Calculated properties

crystal, symmetry, case, observed, method, remark, result
orthorhombic Zn₃BeO₄, Pmn2₁, -, -, r2SCAN+rVV10, -, calculated band gap 2.17 eV
cubic Hf₂Zr₃Nb₃N₈, Im3̄m, -, -, r²SCAN, -, energy of formation -1.62 eV/atom
Ba2IF3, P4/nmm, -, -, r2SCAN+rVV10, -, hole self-trapping energy 0.43 eV; depth of the self-trapped hole's level 1.44 eV; hole hopping barrier 0.08 eV
cubic Mg₄B₆O₁₃, I4̄3m, -, -, derived from a search for surface states (r2SCAN), -, share of the crystal's semilocal gap that the face keeps 94 %
LaSn2Se2I3, Cmcm, -, -, r²SCAN, -, bulk modulus 16 GPa
orthorhombic titanium dioxide, Pbcn, -, "TiO2 (phase not stated): density = 4.24 g/cm³ (ceramic, true density), cohesive energy = 436 kcal/mol (298 K)", r²SCAN, -, density 4.28 g/cm³; energy above competing phases 16 meV/atom; cohesive energy 6.77 eV/atom
monoclinic Ba₂₄RhN₇F₂₄, Cm, -, -, r2SCANh, -, calculated band gap 2.04 eV
hexagonal ordered Fe₃Ge₀.₅Si₀.₅, P6̄m2, point defect Hᵢ, -, r²SCAN, -, change of the cell's net moment with one H atom added -0.15 μB; net moment lost on adding one H atom 0.15 μB
trigonal HfGeSb₆Te₁₂, P3m1, -, -, r2SCAN+rVV10, -, energy of formation -0.23 eV/atom
tetragonal V₂WRe₄Al, I4/mmm, (114) facet, -, r²SCAN, -, surface energy 3.32 J/m2
tetragonal TiGeO₄, I4̄m2, -, -, HSE06, -, calculated band gap 4.03 eV
orthorhombic ScGaS₃, Cmc2₁, -, -, r²SCAN, -, shear modulus 17 GPa; Young's modulus 42 GPa
triclinic GdAg₂₄InAl₆F₄₈, P1̄, -, -, r2SCANh, the magnetic order is undecided, net moment 0.09 μB/atom
Chevrel-phase MgMo₃Se₄, P1̄, (601̄) facet, -, r²SCAN, may be polar, surface energy 0.61 J/m2
rhombohedral Sr₃MgZnAs₂Se₂, R3m, -, -, r2SCAN+rVV10, -, bulk modulus 52 GPa
cubic LiCu₃TiS₄, P4̄3m, (111) facet, -, r²SCAN, may be polar, surface energy 0.60 J/m2
tetragonal ordered BaMg₀.₅Zn₀.₅AsF, P4̄m2, -, -, r²SCAN, -, calculated band gap 1.63 eV
cubic ordered NbPtIn₀.₇₅Ga₀.₂₅, P4̄3m, (110) facet, -, r2SCAN+rVV10, -, work function 4.40 eV
Tb2FeSe4, Pnma, "neutral Tb vacancy, Tb-rich", -, r²SCAN, -, defect formation energy 5.48 eV
Sr4Ru2TaWO12, P-1, -, -, r²SCAN, -, net moment 0.05 μB/atom
MgMnIrSn, F-43m, -, -, r²SCAN, -, energy of formation -0.27 eV/atom
Zr2NiRuSi2, Pmc21, -, -, r²SCAN, -, net moment 0.00 μB/atom
Cu15O8, R-3m, -, -, r²SCAN, -, volume 12.7 Å³/atom
Sr8GaV3O16, C2/m, -, -, r2SCAN+U, -, energy of formation -2.96 eV/atom